Simulation summary

r2SCAN molecular dynamics run on (101) face of low-cristobalite SiO2 carrying 4.9 F atoms per nm², recoil ejection of O from the surface, kick 25° from the outward normal at a random open azimuth to the O atom, which has 2 O-Si bonds to the surface and lies 1.42 Å below the highest atom, 1.63 nm² cell at 0 K (remark: not checked against measurements) finished: estimated residual outward kinetic energy of O after escape, for a recoil energy of 14.03 eV = 1.13 eV, estimated residual outward kinetic energy of O after escape, for a recoil energy of 15.01 eV = 2.45 eV
transition-state theory on ωB97M-V//PBE0-D3(BJ) run on gas-phase reaction PEt3 → PHEt2 + C2H4 (remark: not checked against measurements) finished: common logarithm of the unimolecular rate coefficient in the high-pressure limit (s⁻¹), 200 °C = -20.9, common logarithm of the unimolecular rate coefficient in the high-pressure limit (s⁻¹), 300 °C = -14.8, common logarithm of the unimolecular rate coefficient in the high-pressure limit (s⁻¹), 400 °C = -10.5
DLPNO-CCSD(T)/CBS//B3LYP-D4 plus ωB97M-V/SMD solvation run on water-induced Si–H scission in the Si model cluster SiH(SiH3)2-H under aqueous conditions, alt. to lowest path found, direct mechanism with no adduct intermediate, pure H₂O, 4 additional explicit H₂O (remark: this method missed its lab check) finished: Gibbs free energy barrier at 25 °C (largest rise from the reactants or any preceding minimum) = 145.2 kJ mol⁻¹
LAK on r2SCAN geometries run on amorphous In-Ga-Zn-O (In:Ga:Zn = 2:1:1), O atom (bonded to 3 In and 1 Zn at 1.95 to 2.24 Å), melt-quench model no. 6, without defects (remark: such values missed their lab check; a learned potential made the glass) finished: ¹⁷O quadrupole coupling constant (C_Q) = -1.74 MHz
PBEsol ΔSCF on r2SCAN+rVV10 geometries run on bare RuAl(110), surface Ru atom (bonded to 6 Al and 4 Ru, and to Cl of the adsorbate; 0.1 Å above the adsorbate-free surface's top heavy atom) beside intact adsorbed HCl, coverage 1.00 per nm² (remark: its lab check passed, but had no case like this; its calibration, in a metal, may not carry over; at best metastable, as a reacted form is lower) finished: Ru 3d5/2 binding energy (referenced to the Fermi level, calibrated to one measured line) = 278.75 eV
r2SCAN-D4//ωB97X-D3(BJ) run on MgBr + Br⁻ channel of DEA to gaseous MgBr2 (remark: not checked against measurements) finished: 0 K thermochemical threshold energy = 0.75 eV
DFT-r2SCAN run on amorphous oxide of Ga and Zn in the atomic ratio 5:1, O atom (bonded to 3 Ga; 2.60 Å from the defect) at an O vacancy holding one H (charge +1; as H on metal; the missing O was bonded to 3 Ga; nearest metals Ga at 1.8 Å, Ga at 2.2 Å, Ga at 2.4 Å, Ga at 3.3 Å and Ga at 3.5 Å) (remark: such values missed their lab check; a learned potential made the glass) finished: ¹⁷O quadrupole coupling constant (C_Q) = 5.52 MHz, electric-field-gradient (EFG) asymmetry η = 0.28
transition-state theory with Eckart tunneling on ωB97M-V//ωB97X-D3(BJ) run on gas-phase abstraction Rh(Me-amd)(CO)2 + H → Rh(CH3NC(CH2)NCH3)(CO)2 + H2, Me-amd: N,N'-dimethylacetamidinate (remark: not checked against measurements) finished: log10 k_HPL at 100 °C (k in cm³/molecule/s) = -15.8, log10 k_HPL at 200 °C (k in cm³/molecule/s) = -14.9, log10 k_HPL at 300 °C (k in cm³/molecule/s) = -14.3, log10 k_HPL at 400 °C (k in cm³/molecule/s) = -13.8
ωB97M-V/SMD//B3LYP-D4 with no outer waters run on [Au(C3H4N2)(H2O)]+ in aqueous media, linear, singlet, ligand bound by 1 ring N, protonated at ring N; ligand, in any protonation state: pyrazole finished: orbital energy of the HOMO = -9.859 eV, LUMO level (possibly a diffuse orbital) = 0.656 eV, implicit-solvent free energy of solvation = -251.7 kJ mol⁻¹, molecular dipole moment referenced to the center of mass = 3.94 D
r2SCAN+rVV10 run on H2S* on bixbyite In2O3(111) fluorinated to 10.1 F per nm², not dissociated, surface concentration 0.56E14 cm-2 (remark: one of several forms of this termination; a bond of the surface opens) finished: Bader net charge on the adsorbed molecule or its fragments = 0.20 e, E_vac(after adsorption) − E_vac(before adsorption) = -0.33 eV
TASK on r2SCAN geometries run on carbon-doped SiGe (F-43m) with a dopant concentration of 3.7×10²⁰ atoms/cm³ (1.56% of the silicon replaced), ordered alloy, periodically repeated neutral dopants, lattice constants fixed at the undoped r2SCAN values, no SOC (remark: not checked against measurements; other states lie between the host-like edges) finished: calculated HOMO–LUMO gap of the doped supercell over the sampled k-points = 0.909 eV
HSE06 on r2SCAN+rVV10 geometries run on wurtzite GaN with Y on 50% of the cation sites, stress-free, one quasi-random Ga24Y24N48 cell (remark: this method missed its lab check) finished: calculated E_gap (counting any defect levels) = 2.94 eV